r2SCAN run on Ba4Bi2O (space group I4mm, no. 107), (110)-oriented surface finished: specific surface energy = 0.46 J/m^2
r2SCAN run on Mg3ZnO4 (space group Pmn21), (230) surface finished: specific surface energy = 1.44 J/m^2
r2SCAN run on LiNbO3-type ZnSnO3 (space group R3c), (01-15) surface (remark: may be polar) finished: specific surface energy = 1.64 J/m^2
r2SCAN run on Ti4NiC2 (space group Cmcm), (023) surface, no spin finished: specific surface energy = 2.30 J/m^2